Simulation summary

1. methylated amorphous SiO2 with 2.8 × 10¹⁴ Si-CH3/cm² and 1.4 × 10¹⁴ OH/cm² (SiOCH model), reaction O-H* + Ru(tmm)(CO)3 → O-Ru(CO)3(tmm·H)* (Ru(tmm)(CO)3 = tricarbonyl(trimethylenemethane)ruthenium) at a full inhibitor layer of butylphosphonic acid (bound by BuPO3H2 + OH* → PC4H10O3* + H2O; 0.7 per nm²), surface cell area 1.45 nm², p = 10 Pa: transition-state theory on rev-vdW-DF2//r2SCAN+rVV10 (remark: not checked against measurements; one patch of a glass that a learned potential made; the product can fall back, so it assumes a further step that takes 1 s; the slab may have a lower form; with estimated vibrations) log₁₀ of the net reaction rate per surface site (s⁻¹) at 150 °C, side reactions ignored -14.8, log₁₀ of the net reaction rate per surface site (s⁻¹) at 250 °C, side reactions ignored -14.6, log₁₀ of the net reaction rate per surface site (s⁻¹) at 350 °C, side reactions ignored -14.5
2. a free-standing (100) film of 8 cation layers cut from tetragonal (P42/nmc) ZrO2, indexed on a 3.6 × 3.6 × 5.2 Å cell, with 1 HF taken up on each face per 37 Å² cell: one-shot HSE06 on r2SCAN+rVV10 orbitals and geometries (remark: not checked against measurements; sensitive to the arrangement of H; the k-mesh can miss a band edge) electron affinity (EA) based on the bulk conduction band edge, averaged over the top and bottom surfaces 2.62 eV
3. amorphous InGaZnO_x (In/Ga/Zn molar ratio 5/1/6), Zn atom (bonded to 4 O; 3.57 Å from the defect) at an O vacancy holding one H (charge +1; as H on metal; the missing O was bonded to 1 In, 1 Ga and 2 Zn; nearest metals Ga at 1.8 Å, Zn at 2.0 Å, In at 2.1 Å, Zn at 2.7 Å and Zn at 3.0 Å): LAK on r2SCAN geometries (remark: such values missed their lab check; a learned potential made the glass) ⁶⁷Zn NMR quadrupolar coupling parameter C_Q 8.5 MHz
4. gas-phase dissociative electron attachment e⁻ + Hguan → guan⁻ + H, parent molecule: N,N'-diisopropyl-N'',N''-dimethylguanidine, guan: the neutral radical of the N,N'-diisopropyl-2-dimethylamidoguanidinato ligand: B2GP-PLYP-D3(BJ)//ωB97X-D3(BJ) (remark: not checked against measurements) Eth (thermochemical, 0 K) 2.06 eV
5. m-HfO2, Mn_Hf, charge +2, spin 5/2, about C1 symmetry, nucleus: Hf with 7 O at 2.02 to 2.29 Å, 3.89 Å from the atom with the most spin: hybrid DFT (HSE06) spin-up minus spin-down electron count in the atom's Voronoi cell -0.019 electrons, s-projected spin magnetization within the atom's PAW sphere -0.001 electrons, Np↑ − Np↓ in the atom's PAW sphere -0.001 electrons, d contribution to the site's PAW-sphere spin magnetisation -0.018 electrons
6. InP in F-43m, #216, (001)[110] shear loading, all other σij = 0: RPBE true shear stress at a shear strain of 35% 7.42 GPa
7. surface reaction Mo(PF2)(PF3)2_ads → Mo(PF2)(PF3)_ads + PF3_ads over Mo(110): harmonic transition-state theory on r2SCAN+rVV10//rev-vdW-DF2 (remark: the same calculation in rev-vdW-DF2 missed its lab check on barriers; further bonds break past the saddle) log10 of the forward rate constant in s⁻¹ at 200 °C 8.4, log10 of the forward rate constant in s⁻¹ at 300 °C 9.1, log10 of the forward rate constant in s⁻¹ at 400 °C 9.6, log10 of the reverse rate coefficient in s⁻¹ per surface site at 300 °C, for unit coverages of the reacting species 1.3
8. AlH(CH3)2 + SiHCl3 → Al(SiCl3)(CH3)2 + H2 (silylation, gas phase): ωB97M-V//ωB97X-D3(BJ) Eckart-barrier tunneling enhancement factor at the highest saddle point at 100 °C 2.7, Eckart-barrier tunneling enhancement factor at the highest saddle point at 200 °C 1.8, Eckart-barrier tunneling enhancement factor at the highest saddle point at 300 °C 1.5, Eckart-barrier tunneling enhancement factor at the highest saddle point at 400 °C 1.3
9. one Al atom on suspended single-layer 1H-MoSe2 with two adjacent Se2 double vacancies, each an empty column, at the top of the penetration barrier: r2SCAN+rVV10 distance from the sheet's mid-plane 1.31 Å, Bader effective charge of Al, positive for electron loss 1.47 e, Hirshfeld spin population of Al, N↑ − N↓ 0.09 μ_B, spin moment of the whole cell (N↑ − N↓) 1 μ_B, r_min(Al–Se) 2.38 Å, r_min(Al–Mo) 2.48 Å
10. InGaZnO4 (amorphous, low density, 5.53 g/cm³), In atom (with a share of the trapped electrons; neighbours O at 2.07, 2.17, 2.25 and 2.40 Å; nearest metal In at 2.92 Å; 3.01 Å from the defect) at interstitial H (charge -1; as a hydroxyl; nearest metals In at 2.5 Å, In at 2.7 Å, Zn at 2.7 Å, In at 2.7 Å and In at 2.9 Å): HSE06 ΔSCF on r2SCAN geometries (remark: not checked against measurements; a learned potential made the glass; metals trap two of the electrons, and in HSE06 such forms are almost never as stable as charge +1; includes a lasting rearrangement of the glass; without the cell's charged background, about 0.2 eV higher per unit of positive charge) ΔBE(In 3d) relative to the In mean in the defect-free film -0.16 eV
11. the gas-phase dissociative ionization e⁻ + Ir(CO)(PH3) → Ir(PH3) + CO⁺ + 2 e⁻: PBE0-D3(BJ)//ωB97X-D3(BJ) (remark: not checked against measurements) Eth (thermochemical, 0 K) 16.56 eV
12. HF2⁻ attack on a GeH3-SiH3 cluster representing SiGe with Ge–Si bond rupture in aqueous medium, microsolvated by 3 additional H2O, c(etchant) = 1 mol/L, direct path without an adduct: ωB97M-V/C-PCM//B3LYP-D4 (remark: this method missed its lab check; the change with temperature is unreliable; ωB97M-V's barriers for Ge and SiGe are far above those from measured etch rates) log10 of the reaction rate per bond in 1/s from the Eyring equation at 80 °C with 1 M etchant -13.0
13. first transition state in the aqueous cleavage of the Si-O bond of Si(OH)2F-OSi(OH)3 (a cluster model of SiO2) by HF2⁻ with NH4⁺, 3 further explicit waters, etchant at 1 mol/L, its parts already together, associative path; at this point: Si-F forms: ωB97M-V/SMD//B3LYP-D4 Si-O Wiberg bond order (bond to the leaving group) 0.71, IAO charge on the central Si atom 1.97 e, IAO charge q(O) of the leaving atom -1.02 e, Wiberg index for the partially formed Si-F bond 0.18
14. PHBr⁺ + Br + 2e⁻ channel in electron ionization of gaseous PHBr2: PBE0-D3(BJ)//ωB97X-D3(BJ) (remark: not checked against measurements) Eth (thermochemical, 0 K) 11.72 eV
15. HfZrO4 in Pc, W on Hf's site next to a vacancy of Hf, an ordered alloy, in its lowest form at each charge: DFT (r2SCAN) (remark: not checked against measurements) relaxation volume ΔV_rel of the -2 charge state, Fermi energy at the valence band edge 3.7 Å3, defect relaxation volume in charge state -2 at EF = E_CBM -0.5 Å3, rate of change of the formation energy with equibiaxial tensile strain in (001), charge -2, Fermi level at the top of the valence band -29 meV/%, first derivative of the defect formation energy with respect to tensile strain, [100] uniaxial stress, q = -2, Fermi level pinned at the top of the valence band 15 meV/%
16. deprotonation of aqueous [Ru(C2H7NO)(H2O)4]³⁺ to give [Ru(C2H6NO)(H2O)4]²⁺ and H⁺, ligand, in any protonation state: ethanolamine: PBE0-D3(BJ)/SMD//B3LYP-D4 with no outer waters and a literature proton hydration energy (remark: the same calculation in ωB97M-V/SMD missed its lab check; the method's mean absolute error on like measurements is 4.1 log units) acid dissociation constant (pKa) at 25 °C -5.2
17. LiTaO3 in R3c, #161, LiNbO3 structure, under uniaxial tensile stress along [10-11]: DFT (r2SCAN) (remark: not checked against measurements; the functionals may not fail in the same way; in r2SCAN an instability sets in before the peak) ε_eng at peak tensile stress 18.9 %
18. initially bare β-Si3N4(10-10), after adsorbing 6.8 HCl per nm², 1.32 nm² cell: r2SCAN+rVV10 (remark: a rebuilt layer, which a real surface needn't reach) avg. Bader partial charge, added H on 1 N 0.42 e, mean H-N bond distance for added H coordinated to 1 N 1.013 Å
19. Si(110), with one H on each top Si atom versus amorphous SiO2 with 4.1 OH per nm², initial uptake of (tert-butyl)phosphine with no inhibitor, precursor at 10 Pa: transition-state theory on optB88-vdW//r2SCAN+rVV10 (no better than guessing on published processes) (remark: r2SCAN+rVV10 missed its lab check on sticking probabilities; first steps on ideal surfaces, not a film's selectivity; one patch of a glass that a learned potential made; the limits are for a further step that takes 1 s or no time; the slab has a lower form; this approach missed its lab check on selectivity; uptake on SiO2 may be too low) lower limit of log10 of the uptake rate on H-terminated Si(110) over that on SiO2 (400 °C) 1.7, lower limit of log10 of the uptake rate on H-terminated Si(110) over that on SiO2 (500 °C) 1.7, lower limit of log10 of the uptake rate on H-terminated Si(110) over that on SiO2 (600 °C) 2.6, upper limit of log10 of the uptake rate on H-terminated Si(110) over that on SiO2 (400 °C) 5.3, upper limit of log10 of the uptake rate on H-terminated Si(110) over that on SiO2 (500 °C) 4.8, upper limit of log10 of the uptake rate on H-terminated Si(110) over that on SiO2 (600 °C) 4.4
20. free-standing α-Al2O3(11-20) slab (corundum, R-3c) with 6 cation layers, indexed in a 4.8 × 4.8 × 13.0 Å basis, double-sided HCl adsorption, 2 per side per 36 Å² cell: r2SCAN+rVV10 (remark: the same calculation in HSE06 missed its lab check; sensitive to the arrangement of H; the k-mesh can miss a band edge) IE from the bulk valence band edge (two-face mean) 8.88 eV
21. gas-phase reaction GeMe3(iBu) → GeMe3 + iBu: PBE0-D3(BJ) bond dissociation enthalpy at 298 K 311.7 kJ/mol, reaction entropy at a temperature of 298 K and a pressure of 1 bar 191 J/(mol K)
22. H2PO4⁻ attack on a TaO(OH)2-OTaO(OH)2 cluster representing Ta2O5 with Ta–O bond rupture in aqueous medium, with 3 extra explicit water molecules and 1 M etchant, route where the new group first attaches to the metal: LC-ωPBE-D3(BJ)/SMD//B3LYP-D4 (remark: this method missed its lab check; rough, as its top isn't a saddle; the metal has fewer neighbors than in many solids, so may react far more easily than its film; the metal may hold too few waters; ωB97M-V's barriers on metals are below measured ones; forms with a further bridge, which can be much lower, were left out) effective activation Gibbs energy at 25 °C (maximum rise above the lowest preceding minimum, reactants included) 55.6 kJ/mol, log10 of the reaction rate per bond in 1/s from the Eyring equation at 25 °C with 1 M etchant 3.0
23. a polycrystalline fcc Cu interconnect line with a 2 nm nonconducting liner, trench twice as deep as wide, 295 K, diffuse walls, grains as long as the conductor is wide: PBEsol + a Boltzmann-Landauer line model (remark: not checked against measurements; some of the line model's inputs missed their lab checks; the grain boundaries' resistance may not be converged; the grain boundaries' resistance may depend on the cell) R_line per unit length at trench CD = 10 nm 1070 Ω/μm, R_line per unit length at trench CD = 15 nm 236 Ω/μm, R_line per unit length at trench CD = 20 nm 91.6 Ω/μm, R_line per unit length at trench CD = 50 nm 6.64 Ω/μm
24. adsorbed Pt cluster of size n = 6 on an isolated MoS2 monolayer with a 1/16 fraction of S vacancies in its top S plane, lowest-energy structure found, unreacted with the surface: r2SCAN+rVV10 (remark: this method missed its lab check) energy per atom relative to the bulk metal 1.42 eV, E_bind per atom, free-atom reference (positive = stable) 4.69 eV